gas-phase reaction Ru(acac)2(CO)2 → Ru(acac)(CO)2 + acac, acac: acetylacetonate; CCSD(T)//PBE0-D3(BJ) (remark: not checked against measurements); reaction enthalpy at 298 K: 319.4 kJ/mol
an adlayer of atomic I on Si-terminated HfSi(210) (axes b < c < a), 1.07 nm² cell; rev-vdW-DF2 (remark: not checked against measurements; at best metastable in rev-vdW-DF2); mean formation energy per adsorbate (8.4 per nm², against I2(g)): -1.23 eV
amorphous InGaZnO4 of low density (5.53 g/cm³), O atom (bonded to 2 In and 1 Zn; 3.65 Å from the defect) at an O vacancy holding two H (charge 0; as two H on metals; the missing O was bonded to 1 In, 1 Ga and 1 Zn; nearest metals Zn at 2.6 Å, In at 2.6 Å, Ga at 2.7 Å, Zn at 2.9 Å and Zn at 3.2 Å); r2SCAN (remark: not checked against measurements; a learned potential made the glass; with the core hole its sign may differ); initial-state O 1s binding-energy shift (relative to its element's mean in the defect-free film): -0.52 eV; initial-state O 1s binding-energy shift (relative to the same atom without the defect): 0.08 eV
loss of one I atom from adsorbed AlI4 to the Al/Sc-terminated Al3Sc(111) surface, leaving AlI3* and I*; r2SCAN+rVV10//rev-vdW-DF2 (remark: this method puts whole depositions too far uphill); reaction energy (each species adsorbed separately): -1.05 eV